Computed values

AlGa [R-3m], -1% (0001) biaxial strain / PBEsol / density of states N(E) averaged over approximately E_F ± 0.2 eV 0.398 states/eV per atom / average band velocity magnitude at E_F 14.01 10⁵ m/s
AgMg4Pd2Rh [R-3m] / WC / density of states N(E) averaged over approximately E_F ± 0.2 eV 0.421 states/eV per atom